First-principles data

Al2GaLuO6 (space group R3, no. 146) was studied in r2SCAN, where its calculated widest band gap in the vicinity of the Fermi level equals 5.051 eV and its calculated ε(lowest unoccupied) − ε(highest occupied) equals 5.051 eV.
Within LDA, a Zr_Ti center (site 3 of 3) in Al9Nb3Ti4 (space group P4/mmm, no. 123) (1 in every 8 substituted) (remark: doubtful: it includes the strain energy of another functional's geometry) is found to have an energy of substitution of -0.15 eV.
Within HSE06@PBE, the (11-20) surface of ordered Hg0.5Zn0.5S (space group P3m1, no. 156) (slab thickness = 6.0 Å) is found to have an ionization potential of 6.71 eV.
Within PET-OMat-S+D3(BJ) (machine-learned potential), a Sb_Pb center in lead scandium tantalum oxide (space group Amm2, no. 38) (1 in every 6 substituted) is found to have an energy of substitution of 0.85 eV.
Within r2SCAN+D3(BJ), a Sb_Te center (next to 3 Ta) in WTaSe2Te2 (space group P3m1, no. 156) (1 in every 8 substituted) is found to have an a of 3.453 Å, a length of lattice vector c of 13.71 Å, an average distance from the dopant site to its 3 nearest neighbors of 2.896 Å and a volume change per atom of -1.020 %.
Within PBEsol, a Ge_Ga center (site 1 of 3) in ordered Al0.5Ga0.5As (space group Cm, no. 8) (11.1% Ge-doped) is found to have an a of 14.90 Å, a cell length b of 4.034 Å, a length of lattice vector c of 9.583 Å, an average distance from the dopant site to its 4 nearest neighbors of 2.495 Å and a volume change per atom of 0.634 %.
Within PBE, ordered SrBiO2Br0.5Cl0.5 (space group Amm2, no. 38) is found to have an effective mass of electrons of 0.64 m₀.
The (11-20) surface of AlBAs2 (space group R3m, no. 160) (slab thickness = 9.2 Å) was studied in r2SCAN (remark: doubtful: it includes the strain energy of another functional's geometry), where its γ_surf equals 0.66 J m⁻².